Relaxed structures from a DFT study of the As vacancy at the As core of the perfect 60° dislocation in GaAs (F-43m)

They can include metastable forms and reference structures, such as a clean host or a free molecule. Learned potentials proposed many of the starting structures, and made any amorphous part.

The defect in the dipole's cell (As287Ga288, charge -2, net moment 1 μB), relaxed in r2SCAN:
575
Lattice="18.9511 -19.7375 -0.8986 22.6495 19.7375 0.508 0 0 16.0337" pbc="T T T"
As 24.83 -0.442 -0.219
As 23.024 -3.723 0.029
Ga 18.332 -2.89 0.025
Ga 25.325 -2.88 0.024
As 16.091 -3.753 0.129
As 20.666 -16.881 0.212
Ga 23.063 -16.075 0.229
As 23.209 -13.595 0.242
As 25.617 -10.3 0.235
Ga 20.938 -9.471 0.232
As 20.881 -7.009 0.178
As 27.959 -6.923 0.206
Ga 16.264 -6.191 0.245
Ga 23.188 -6.189 0.153
As 30.338 -3.438 0.191
Ga 16.136 -16.038 0.268
As 16.282 -13.582 0.33
Ga 18.594 -12.756 0.272
Ga 25.576 -12.801 0.258
As 18.632 -10.3 0.277
Ga 27.955 -9.443 0.262
Ga 30.3 -5.996 0.272
Ga 14.064 -9.452 0.403
As 13.997 -7.026 0.424
Ga 11.617 -3.004 0.441
As 11.78 -10.264 0.518
Ga 32.876 -2.739 0.493
As 11.068 -0.638 0.474
Ga 9.469 -6.364 0.609
As 7.159 -7.059 0.709
As 9.453 -3.993 0.724
As 40.43 -0.446 0.66
As 33.506 -0.316 0.735
Ga 35.919 0.449 0.691
As 36.468 2.874 0.836
Ga 5.092 -2.91 0.876
Ga 1.214 0.421 1.05
Ga 32.145 3.977 1.006
Ga 34.447 7.066 0.963
As 5.608 -0.524 1.057
As 29.908 3.114 1.143
As 32.136 6.366 1.058
Ga 27.563 7.072 1.236
Ga 29.814 10.28 1.153
As 8.869 2.43 1.255
Ga 11.305 3.387 1.284
As 11.319 5.972 1.252
Ga 13.646 6.906 1.326
As 13.657 9.436 1.273
As 27.523 9.488 1.251
Ga 15.999 10.265 1.346
Ga 22.967 10.266 1.346
Ga 25.31 13.56 1.331
Ga 25.446 3.737 1.411
As 18.409 6.143 1.405
As 25.316 6.181 1.35
Ga 20.711 6.972 1.4
As 20.665 9.432 1.373
As 23.009 12.717 1.374
As 16.059 12.756 1.351
Ga 18.418 13.553 1.393
As 25.444 15.998 1.406
As 14.443 -0.536 1.542
Ga 8.09 -0.386 1.531
As 16.266 2.827 1.46
As 23.213 2.851 1.504
Ga 18.561 3.675 1.489
As 18.613 16.019 1.453
Ga 20.989 16.857 1.46
Ga 16.677 0.375 1.694
Ga 23.623 0.412 1.741
As 21.371 -0.452 1.766
As 28.281 -0.358 1.778
As 19.524 -3.727 2.048
Ga 21.798 -2.894 2.002
As 26.609 -3.663 2.072
Ga 14.918 -2.915 2.116
Ga 28.951 -2.774 2.126
Ga 30.274 0.908 2.067
Ga 19.56 -16.044 2.226
Ga 22.061 -12.761 2.244
As 22.105 -10.291 2.236
Ga 24.436 -9.475 2.23
As 17.424 -7.02 2.243
As 24.397 -6.995 2.171
Ga 19.703 -6.182 2.174
Ga 26.72 -6.145 2.191
As 17.213 -16.89 2.258
As 19.725 -13.583 2.266
Ga 15.189 -12.722 2.348
As 29.119 -10.3 2.284
Ga 17.491 -9.464 2.285
As 31.477 -6.885 2.308
As 15.201 -10.287 2.382
Ga 12.85 -6.191 2.447
Ga 10.636 -9.474 2.548
Ga 33.854 -6.122 2.452
As 12.711 -3.768 2.467
As 34.013 -3.636 2.504
As 10.598 -7.07 2.606
Ga 36.45 -2.862 2.567
Ga 8.373 -2.732 2.571
Ga 6.074 -6.198 2.731
As 36.974 -0.431 2.684
Ga 39.363 0.414 2.675
As 6.168 -3.791 2.821
Ga 32.577 0.734 2.784
Ga 35.47 3.8 2.861
As 35.543 6.224 2.943
As 33.179 3.091 2.979
As 2.27 -0.437 3.052
Ga 4.682 0.352 3.115
As 5.254 2.801 3.113
Ga 7.73 3.565 3.12
Ga 31.002 7.131 3.086
As 30.969 9.532 3.141
Ga 28.765 3.91 3.165
As 7.781 6.079 3.159
As 28.724 6.317 3.224
Ga 10.139 6.916 3.203
As 12.714 2.77 3.305
As 24.113 9.448 3.343
Ga 12.492 10.32 3.254
Ga 26.394 10.305 3.271
As 26.424 12.733 3.314
As 26.603 2.913 3.422
Ga 15.019 3.662 3.414
As 14.9 6.144 3.353
As 21.884 6.152 3.412
Ga 17.22 6.973 3.395
Ga 24.162 7.002 3.359
As 17.185 9.45 3.359
Ga 19.51 10.263 3.377
As 19.567 12.728 3.394
Ga 21.895 13.558 3.39
Ga 24.419 16.876 3.438
Ga 13.297 0.322 3.475
As 19.77 2.848 3.524
Ga 22.04 3.695 3.494
As 22.082 16.014 3.456
Ga 20.16 0.398 3.728
Ga 27.047 0.497 3.73
As 17.903 -0.45 3.758
As 24.83 -0.438 3.789
As 23.022 -3.721 4.036
Ga 18.337 -2.886 4.031
Ga 25.324 -2.877 4.032
As 16.101 -3.753 4.128
As 20.672 -16.883 4.218
Ga 23.071 -16.064 4.201
As 23.211 -13.589 4.245
As 25.619 -10.297 4.244
Ga 20.94 -9.47 4.238
As 20.882 -7.008 4.184
As 27.961 -6.924 4.221
Ga 16.272 -6.19 4.247
Ga 23.188 -6.186 4.16
As 30.338 -3.436 4.201
Ga 16.137 -16.038 4.276
As 16.285 -13.582 4.336
Ga 18.596 -12.753 4.276
Ga 25.578 -12.797 4.258
As 18.633 -10.297 4.282
Ga 27.958 -9.446 4.281
Ga 30.301 -5.995 4.283
Ga 14.07 -9.457 4.398
As 14.007 -7.034 4.41
As 11.784 -10.263 4.518
Ga 11.607 -2.875 4.51
Ga 32.876 -2.738 4.503
As 11.274 -0.448 4.491
Ga 9.433 -6.149 4.568
As 9.362 -3.708 4.602
As 7.169 -7.004 4.72
As 40.429 -0.445 4.674
As 33.506 -0.316 4.744
Ga 35.92 0.449 4.7
Ga 5.155 -2.854 4.835
Ga 8.865 0.336 4.771
As 36.469 2.873 4.844
As 5.933 -0.539 4.988
Ga 32.145 3.978 5.014
Ga 34.447 7.066 4.968
Ga 1.212 0.417 5.059
As 8.965 2.826 5.139
As 32.137 6.367 5.065
As 29.909 3.114 5.151
Ga 11.385 3.626 5.226
As 11.339 6.118 5.228
Ga 27.571 7.091 5.246
Ga 29.831 10.322 5.166
Ga 13.679 6.954 5.333
As 13.672 9.468 5.284
As 27.537 9.513 5.26
Ga 25.326 13.574 5.335
Ga 25.449 3.745 5.421
As 18.41 6.149 5.416
As 25.323 6.191 5.36
Ga 20.711 6.977 5.412
As 20.668 9.437 5.382
Ga 16.011 10.28 5.357
Ga 22.971 10.273 5.355
As 23.022 12.725 5.382
As 16.066 12.766 5.363
Ga 18.424 13.558 5.404
As 25.498 16.012 5.411
As 16.27 2.829 5.466
As 23.216 2.856 5.515
Ga 18.561 3.683 5.505
As 18.617 16.021 5.466
Ga 20.993 16.858 5.474
As 14.526 -0.527 5.583
Ga 23.622 0.415 5.75
As 21.37 -0.451 5.777
As 28.279 -0.357 5.787
Ga 16.728 0.391 5.753
Ga 21.798 -2.894 6.012
As 19.526 -3.73 6.054
As 26.607 -3.662 6.081
Ga 14.938 -2.909 6.119
Ga 28.95 -2.773 6.135
Ga 30.273 0.908 6.077
Ga 19.563 -16.04 6.225
Ga 22.062 -12.76 6.249
As 22.105 -10.29 6.244
Ga 24.436 -9.474 6.24
As 17.426 -7.022 6.249
As 24.396 -6.994 6.181
Ga 19.705 -6.183 6.18
Ga 26.719 -6.144 6.202
As 17.216 -16.888 6.266
As 19.726 -13.579 6.272
As 29.123 -10.312 6.308
Ga 17.493 -9.465 6.29
As 31.476 -6.886 6.319
Ga 15.19 -12.722 6.353
As 15.202 -10.287 6.384
Ga 12.861 -6.229 6.429
As 12.742 -3.818 6.43
Ga 10.621 -9.434 6.514
As 10.573 -7.017 6.541
Ga 33.853 -6.122 6.463
As 34.012 -3.636 6.514
Ga 36.449 -2.862 6.577
Ga 12.459 0.237 6.633
As 36.972 -0.431 6.694
Ga 39.361 0.415 6.685
Ga 6.073 -6.186 6.755
As 6.146 -3.766 6.836
Ga 8.433 -2.996 6.766
Ga 32.576 0.735 6.792
Ga 35.471 3.799 6.867
As 35.545 6.223 6.947
As 2.341 -0.44 7.023
Ga 4.792 0.353 6.958
As 33.18 3.091 6.985
As 9.057 -0.653 7.114
As 5.263 2.813 7.088
Ga 7.707 3.586 7.135
Ga 31.003 7.134 7.091
As 30.968 9.536 7.146
As 12.581 2.709 7.193
Ga 28.765 3.911 7.172
As 7.784 6.091 7.172
As 28.725 6.319 7.231
Ga 10.152 6.896 7.245
Ga 12.492 10.318 7.27
Ga 26.397 10.31 7.281
As 26.426 12.74 7.327
As 26.603 2.914 7.431
Ga 14.948 3.555 7.414
As 14.864 6.074 7.358
As 21.885 6.153 7.42
Ga 17.188 6.935 7.406
Ga 24.162 7.005 7.368
As 17.173 9.424 7.369
As 24.116 9.452 7.352
Ga 19.501 10.25 7.387
As 19.567 12.719 7.404
Ga 21.899 13.556 7.397
Ga 24.445 16.879 7.428
As 19.77 2.843 7.534
Ga 22.038 3.696 7.504
As 22.1 16.012 7.461
Ga 27.045 0.497 7.738
As 17.926 -0.458 7.795
As 24.828 -0.439 7.799
Ga 20.172 0.396 7.752
As 23.021 -3.724 8.046
Ga 18.329 -2.898 8.035
Ga 25.322 -2.877 8.042
As 16.093 -3.761 8.149
As 20.678 -16.881 8.216
Ga 23.074 -16.071 8.199
As 23.212 -13.594 8.249
Ga 20.94 -9.471 8.248
As 20.88 -7.008 8.194
As 27.959 -6.926 8.232
Ga 23.187 -6.191 8.172
As 30.336 -3.437 8.21
Ga 16.139 -16.035 8.282
As 16.285 -13.58 8.343
Ga 18.596 -12.752 8.285
Ga 25.575 -12.794 8.273
As 18.632 -10.297 8.29
As 25.618 -10.296 8.257
Ga 27.958 -9.448 8.295
Ga 16.269 -6.19 8.25
Ga 30.299 -5.997 8.293
Ga 14.068 -9.464 8.401
As 14.006 -7.045 8.411
As 11.163 -0.607 8.447
As 11.771 -10.246 8.494
Ga 11.669 -2.983 8.469
Ga 32.873 -2.738 8.511
Ga 9.472 -6.322 8.617
As 7.166 -7.039 8.73
As 9.471 -3.941 8.71
As 40.452 -0.447 8.667
Ga 35.917 0.45 8.707
As 33.504 -0.316 8.752
Ga 5.177 -2.871 8.879
As 36.471 2.874 8.851
Ga 1.249 0.416 9.03
Ga 32.145 3.977 9.02
Ga 34.442 7.079 8.96
As 5.72 -0.456 9.069
Ga 8.138 0.341 9.111
As 32.136 6.367 9.07
As 8.826 2.743 9.184
As 29.909 3.112 9.156
Ga 11.354 3.39 9.246
Ga 29.817 10.295 9.175
As 11.322 5.969 9.256
Ga 13.648 6.897 9.337
Ga 27.565 7.078 9.254
As 13.657 9.429 9.29
As 27.526 9.497 9.269
Ga 25.33 13.582 9.349
Ga 25.446 3.74 9.429
As 18.395 6.124 9.422
As 25.318 6.185 9.368
Ga 20.699 6.964 9.417
As 20.664 9.429 9.39
Ga 15.998 10.259 9.363
Ga 22.969 10.271 9.363
As 23.024 12.727 9.392
As 16.06 12.751 9.369
Ga 18.42 13.551 9.41
As 25.501 16.03 9.427
As 14.417 -0.65 9.499
As 16.226 2.773 9.472
As 23.213 2.852 9.523
Ga 18.522 3.649 9.502
As 18.62 16.017 9.471
Ga 21 16.857 9.473
Ga 16.603 0.299 9.736
As 21.377 -0.455 9.795
As 28.28 -0.359 9.794
Ga 23.625 0.413 9.764
Ga 21.796 -2.898 10.021
As 19.522 -3.731 10.064
As 26.606 -3.665 10.09
Ga 28.948 -2.775 10.144
Ga 30.274 0.906 10.083
Ga 19.568 -16.043 10.233
As 24.396 -7.003 10.193
Ga 19.7 -6.184 10.191
Ga 26.717 -6.148 10.213
Ga 14.964 -2.909 10.177
As 17.219 -16.887 10.271
As 19.726 -13.582 10.281
Ga 22.065 -12.767 10.26
As 22.104 -10.296 10.254
As 29.122 -10.339 10.312
Ga 17.489 -9.466 10.299
Ga 24.437 -9.487 10.259
As 17.421 -7.023 10.257
As 31.474 -6.898 10.325
Ga 15.188 -12.723 10.361
As 15.198 -10.289 10.392
Ga 12.867 -6.257 10.441
As 12.769 -3.855 10.444
Ga 10.638 -9.507 10.539
Ga 33.849 -6.129 10.468
As 34.011 -3.64 10.519
As 10.607 -7.113 10.59
Ga 36.448 -2.863 10.579
As 36.978 -0.432 10.695
Ga 39.37 0.416 10.678
Ga 6.077 -6.208 10.761
Ga 8.467 -3.089 10.775
Ga 32.577 0.735 10.8
As 6.162 -3.782 10.863
Ga 35.469 3.806 10.87
As 35.539 6.232 10.944
As 33.18 3.091 10.992
As 9.051 -0.729 11.146
As 2.277 -0.431 11.054
Ga 4.664 0.411 11.075
As 5.224 2.839 11.127
Ga 30.999 7.119 11.099
Ga 7.67 3.597 11.194
Ga 28.764 3.902 11.179
As 7.772 6.09 11.195
As 28.722 6.308 11.24
Ga 10.154 6.858 11.247
As 30.966 9.518 11.154
As 12.666 2.641 11.296
Ga 12.487 10.302 11.274
Ga 26.393 10.303 11.289
As 26.425 12.735 11.337
Ga 13.185 0.14 11.41
As 26.603 2.908 11.438
Ga 14.967 3.599 11.423
As 14.873 6.096 11.367
As 21.879 6.147 11.426
Ga 17.196 6.944 11.411
Ga 24.157 6.999 11.375
As 17.174 9.427 11.376
As 24.111 9.448 11.36
Ga 19.502 10.252 11.394
As 19.565 12.719 11.411
Ga 21.896 13.556 11.405
Ga 24.434 16.876 11.447
As 19.755 2.838 11.535
Ga 22.027 3.689 11.507
As 22.092 16.013 11.47
Ga 27.049 0.493 11.748
As 17.899 -0.469 11.776
As 24.832 -0.441 11.809
Ga 20.151 0.391 11.753
As 23.02 -3.725 12.054
Ga 18.34 -2.896 12.056
Ga 25.322 -2.879 12.05
As 20.664 -16.879 12.237
Ga 23.057 -16.059 12.247
As 20.878 -7.012 12.202
As 27.959 -6.938 12.237
Ga 23.184 -6.19 12.179
As 16.116 -3.787 12.168
As 30.336 -3.442 12.216
Ga 16.138 -16.035 12.29
As 23.207 -13.59 12.272
Ga 18.593 -12.754 12.293
Ga 25.583 -12.829 12.318
As 18.627 -10.297 12.3
As 25.62 -10.32 12.277
Ga 20.936 -9.475 12.257
Ga 27.959 -9.465 12.301
Ga 16.274 -6.214 12.273
Ga 30.298 -6.003 12.299
As 16.28 -13.579 12.353
Ga 14.071 -9.475 12.417
As 14.009 -7.057 12.429
As 11.151 -0.645 12.445
As 11.784 -10.281 12.524
Ga 11.646 -3.025 12.459
Ga 32.874 -2.739 12.517
Ga 9.473 -6.374 12.628
As 7.159 -7.057 12.741
As 9.469 -4 12.732
As 40.423 -0.446 12.68
Ga 35.923 0.454 12.71
As 33.509 -0.317 12.758
Ga 5.176 -2.883 12.902
As 36.468 2.881 12.855
Ga 32.144 3.972 13.029
Ga 34.449 7.053 12.979
As 5.709 -0.468 13.084
Ga 1.2 0.424 13.064
As 32.136 6.359 13.079
Ga 8.146 0.291 13.163
As 8.838 2.704 13.2
As 29.909 3.107 13.166
Ga 29.814 10.278 13.182
Ga 11.368 3.4 13.274
As 11.319 5.969 13.274
Ga 13.647 6.897 13.349
Ga 27.562 7.07 13.261
As 13.655 9.427 13.299
As 27.522 9.488 13.276
Ga 25.444 3.735 13.434
As 18.4 6.135 13.431
As 25.314 6.18 13.374
Ga 20.704 6.968 13.426
As 20.664 9.431 13.398
Ga 15.996 10.257 13.371
Ga 22.969 10.271 13.372
As 16.057 12.75 13.376
As 23.021 12.726 13.4
Ga 18.416 13.549 13.417
Ga 25.328 13.577 13.359
As 25.499 16.025 13.436
As 16.241 2.812 13.484
As 23.211 2.849 13.526
Ga 18.541 3.664 13.514
As 18.61 16.016 13.477
Ga 20.985 16.856 13.48
As 14.42 -0.564 13.616
Ga 16.653 0.36 13.724
As 21.372 -0.457 13.793
As 28.282 -0.361 13.804
Ga 23.622 0.41 13.767
Ga 21.799 -2.898 14.032
As 19.526 -3.733 14.079
As 26.608 -3.664 14.095
Ga 14.929 -2.937 14.134
Ga 30.277 0.902 14.092
As 24.394 -6.996 14.197
Ga 19.703 -6.187 14.202
Ga 26.717 -6.146 14.214
Ga 28.951 -2.777 14.15
As 17.211 -16.888 14.283
Ga 19.558 -16.041 14.251
As 19.72 -13.581 14.291
Ga 22.057 -12.763 14.278
As 22.102 -10.293 14.263
As 29.12 -10.345 14.321
Ga 17.489 -9.471 14.315
Ga 24.433 -9.476 14.259
As 17.424 -7.028 14.279
As 31.473 -6.897 14.333
Ga 15.187 -12.721 14.376
As 15.196 -10.285 14.414
Ga 12.867 -6.254 14.453
Ga 33.849 -6.128 14.476
As 12.741 -3.846 14.456
As 34.01 -3.64 14.528
Ga 10.641 -9.513 14.556
As 10.611 -7.12 14.611
Ga 36.446 -2.862 14.589
As 36.971 -0.43 14.706
Ga 39.36 0.416 14.699
Ga 6.072 -6.205 14.767
Ga 8.483 -3.104 14.776
Ga 32.58 0.734 14.807
As 6.162 -3.786 14.883
Ga 35.471 3.8 14.885
As 33.18 3.091 15.003
As 35.541 6.225 14.968
As 2.26 -0.437 15.06
Ga 4.649 0.402 15.085
As 5.232 2.817 15.147
Ga 31 7.116 15.107
As 8.951 -0.748 15.248
Ga 28.763 3.901 15.187
As 7.787 6.007 15.229
As 28.721 6.307 15.248
As 30.967 9.513 15.163
As 12.653 2.69 15.343
Ga 7.723 3.458 15.288
Ga 10.144 6.848 15.267
Ga 12.484 10.302 15.282
Ga 26.393 10.3 15.297
As 26.423 12.73 15.345
As 26.6 2.908 15.446
Ga 14.975 3.61 15.448
As 14.876 6.103 15.38
As 21.883 6.149 15.434
Ga 17.2 6.95 15.421
Ga 24.16 6.999 15.382
As 17.175 9.431 15.384
As 24.111 9.446 15.368
Ga 19.502 10.253 15.402
As 19.562 12.72 15.418
Ga 21.891 13.554 15.412
Ga 24.414 16.873 15.449
Ga 13.083 0.215 15.486
As 19.77 2.844 15.543
Ga 22.039 3.692 15.515
As 22.078 16.011 15.474
As 17.905 -0.457 15.773
Ga 20.162 0.396 15.752
Ga 27.047 0.493 15.754
